{"formula": "hexagonal Ru", "sg": "No. 194", "case": "random substitution of ruthenium by manganese, 3.1 per 100 lattice sites, begun with parallel moments", "xc": "PBEsol", "minimum Mn–Mn nearest-neighbor distance [angstrom]": 2.55, "minimum Mn–Ru nearest-neighbor distance [angstrom]": 2.55, "minimum Ru–Ru nearest-neighbor distance [angstrom]": 2.57}